Simulation summary

MgNi7 (Fm-3m); DFT-r2SCAN; bulk modulus B: 181 GPa
orthorhombic AgBi2SbS5 (Cmc2_1, No. 36); r2SCAN+rVV10; electron effective mass for density of states calculations: 0.32 m_0; conduction-band effective DOS at 300 K: 4.6e+18 cm⁻³; energy difference between the first and second conduction bands: 0.40 eV; hole effective mass: 0.62 m_0; DOS effective mass m*_DOS (holes): 0.95 m_0; effective density of states for holes at T = 300 K: 2.3e+19 cm⁻³
monoclinic Li3Sm2DySe6 (C2/m, No. 12); DFT-r2SCAN; ΔE(VB1–VB2): 0.09 eV
C16H12Ca3N2O16 (P-1); r2SCAN+rVV10; heat of formation: -1.08 eV per atom
Sr2Ca4As3F2 (I4/mmm); DFT-r2SCAN; minimum calcium–fluorine bond distance d_min: 2.37 Å; minimum strontium–fluorine bond distance d_min: 2.54 Å; minimum calcium–arsenic bond distance d_min: 2.98 Å; minimum strontium–arsenic bond distance d_min: 3.18 Å
orthorhombic Ba8MgGa2 (Imm2, No. 44); DFT-r2SCAN; m(Mg): 0.09 Bohr magnetons; m(Ga): -0.14 Bohr magnetons
CsLi2BS3 (Pnma); r2SCAN shifted to the HSE06 gap; real part of the refractive index for E ∥ a at 589 nm: 1.92; refractive index n_b at 589 nm: 2.05; index of refraction for c-polarized light (589 nm): 1.92
tetragonal ordered ZnGa4.5Al0.5 (P4/mmm, No. 123); DFT-r2SCAN; plasma energy: 11.14 eV; rms band velocity at the Fermi level: 14.7 ×10⁵ m/s; λ × ρ_0: 6.09 ×10⁻¹⁶ Ω m²; lowest free-carrier plasma energy: 10.74 eV; maximum plasma frequency: 11.91 eV; product of bulk resistivity and mean free path (ρ_0λ) along the optimal axis: 5.32 ×10⁻¹⁶ Ω m²
monoclinic Ni6OF11 (Cm, No. 8); r2SCAN+U shifted to the HSE06 gap; refractive index n_b at 589 nm: 1.57; refractive index at 589 nm in a direction 43° from the a axis: 1.67; principal index of refraction at λ = 589 nm with vibration direction 22° from c: 1.69
MgIrF6 (P312); DFT-r2SCAN; effective hole mass parallel to the ab plane: 20 m_0
cubic RbMgBO3 (P2_13, No. 198); DFT-r2SCAN; 4p orbital population per Rb atom (occupied states): 6.0; DOS-weighted average of E − E_VBM over occupied Rb 4p states: -8.63 eV; 2p orbital population per B atom (occupied states): 1.1; DOS-weighted average of E − E_VBM over occupied B 2p states: -3.59 eV; 2p orbital population per O atom (occupied states): 5.2; DOS-weighted average of E − E_VBM over occupied O 2p states: -2.02 eV
trigonal Rb2SeO3 (P321, No. 150); DFT-r2SCAN; ΔE(VB1–VB2): 0.02 eV
Ca2AuN (R-3m); DFT-HSE06; calculated band gap: 1.34 eV
orthorhombic MgPdTe (Pnma, No. 62); DFT-r2SCAN; V/N: 21.4 Å3/atom
tetragonal LaMnRuC2 (I-4m2, No. 119); DFT-r2SCAN; volume scaling exponent of the magnetic moment: 0.75; B: 147 GPa
CaCoHf2N4 (Cmcm); DFT-r2SCAN; 3d orbital population per Co atom (occupied states): 7.4; DOS-weighted average of E − E_VBM over occupied Co 3d states: -2.96 eV; 5d orbital population per Hf atom (occupied states): 2.1; DOS-weighted average of E − E_VBM over occupied Hf 5d states: -4.03 eV; 2p orbital population per N atom (occupied states): 4.3; DOS-weighted average of E − E_VBM over occupied N 2p states: -3.72 eV